First-principles data

bare Cu(111), Nb atom (bonded to 5 F, and to Cu of the surface) of intact adsorbed NbF5, coverage 1.14 per nm² / r2SCAN+rVV10 / shortest Nb-F bond distance 1.84 Å / maximum Nb–F bond length 1.89 Å / niobium–copper bond distance to the surface 3.06 Å / z − z(top heavy atom of the adsorbate-free surface) 2.8 Å